According to PET-OMAD-S (machine-learned potential), Ti6In6PN2 (C2/m) has a mean atomic volume of 17 Å³ per atom.